DFT results

RPBE run on an O dangling bond (backed by three Hf) near the interface of amorphous HfO2 on monolayer WS2, 1.8 Å into the amorphous HfO2 from interface 1, total charge 0, reaction: O-H + H′2 → O-H′ + HH′ (remark: one path at one site in one model; an end point may not be fully relaxed; not checked against measurements) finished: initial-state energy E_IS referenced to the isolated neutral passivated dangling bond and H2(g) = 0.43 eV